Calculated properties

The reaction [C2H6N]* + MoO2Cl2 → Cl* + [C2H6N]MoO2Cl at a full inhibitor layer of (dimethylamino)trimethylsilane (bound by SiMe3(NMe2) → SiC3H9* + C2H6N*; 0.8 per nm²) on bare amorphous HfO2 substrate (1.19 nm² cell, gas at 10 Pa) was studied in transition-state theory on r2SCAN+rVV10 (remark: not checked against measurements; from a constrained structure, not a true saddle; in the adsorbed product the ligand only bridges to the surface; one patch of a glass that a learned potential made; with estimated vibrations), where its log10 of the site-normalised net rate (s⁻¹) at 250 °C, parallel reactions not considered equals 1.3, its log10 of the site-normalised net rate (s⁻¹) at 400 °C, parallel reactions not considered equals 2.1 and its log10 of the site-normalised net rate (s⁻¹) at 550 °C, parallel reactions not considered equals 1.8. The reaction AlMe2(OiPr) → AlC4H10O* + CH3* (AlMe2(OiPr) = isopropoxodimethylaluminium) at a full inhibitor layer of acetylacetone (enol) (bound by Hacac → C5H7O2* + ½ H2; 2.7 per nm²), less one molecule per cell, on W(110) (clean surface) (1.48 nm² cell, gas at 10 Pa) was studied in transition-state theory on optB88-vdW//r2SCAN+rVV10 (remark: not checked against measurements; from a constrained structure, not a true saddle; the product can fall back, so it assumes a further step that takes 1 s; with estimated vibrations), where its log10 of the site-normalised net rate (s⁻¹) at 150 °C, parallel reactions not considered equals 3.5, its log10 of the site-normalised net rate (s⁻¹) at 250 °C, parallel reactions not considered equals 2.8 and its log10 of the site-normalised net rate (s⁻¹) at 350 °C, parallel reactions not considered equals 2.4.